- interstitial O near the interface of orthorhombic HfO2(100) on amorphous SiO2, 0.1 Å into the orthorhombic HfO2 from interface 1, bonded to 4 Hf at charge +1, bonded to 3 Hf at charge -2: r²SCAN (remark: one site in one model; a metastable level in HSE06; the defect moves or rebonds away from this site; its depth differs with its charge; the same calculation in HSE06 missed its lab check) ε(0/-1) above the valence band of orthorhombic-phase HfO2 2.37 eV